Computed values

Experimentally, VS (B8, P63/mmc) has a formation enthalpy of -188 kJ/mol, or -0.974 eV/atom (298 K). When VS (space group P-6m2) is calculated with DFT (PBE), the enthalpy of formation is -0.90 eV atom⁻¹.
We ran r2SCAN+rVV10 on LiBePS4 (space group P-42c) and found that its enthalpy of formation is -0.81 eV atom⁻¹.